Calculated properties

MoSi₂(110) surface step MoOCl₂(a) → MoOCl(a) + Cl(a) (tetragonal phase, Mo/Si-terminated) | rev-vdW-DF2 (remark: this method missed its lab check; the saddle has no imaginary mode on a rigid slab) | E_TS − E_IS, with the adsorbed reactant as initial state: 0.16 eV
α-cristobalite SiO₂(101) slab bearing 4.9 single silanols (≡Si-OH) per square nanometer of surface, band of the bend of OH bonded to Si (2 modes per cell) at the reacting site after the step O-H* + Si(nPr)Cl3 → O-Si(nPr)Cl2* + HCl, cell area 1.6 nm² | PBEsol (remark: such values missed their lab check in r2SCAN+rVV10; the product may have lower forms; less sure, as it couples to atoms that were held) | mean harmonic wavenumber weighted by IR intensity: 853 cm-1
ScSi (scandium monosilicide) (space group Cmcm, orthorhombic), Sc lattice sites left vacant at random, c = 6.2/100 per lattice site, or 12% relative to Sc sites only | PBEsol | electronic density of states at the Fermi energy, N(E_F): 0.53 states/(eV atom)
O-deficient site (V_O) with added N close to the a-Al₂O₃/a-InGa₃Zn₂O₈ interface, within non-crystalline InGa₃Zn₂O₈, 0.3 Å from interface no. 1 | HSE06 (remark: one site in one model; includes a wider rearrangement of the stack; a lower structure may be missing; a nearby site is lower; a lower state of another sort isn't counted; not checked against measurements) | binding energy E_b referenced to an isolated N atom, positive for a bound state, for the Fermi level at the middle of the amorphous InGa₃Zn₂O₈ band gap: 2.62 eV